Q: What does PBEsol give for LiAg3Cl4 (C2/m) (remark: doubtful)?
A: The directional harmonic mean hole mass ⟨1/m_h*⟩⁻¹ is 0.952 m_0.

Q: What does LDA+U give for ordered PbZr0.5Ti0.5O3 (I4/m)?
A: The directional harmonic mean hole mass ⟨1/m_h*⟩⁻¹ is 0.675 m_0.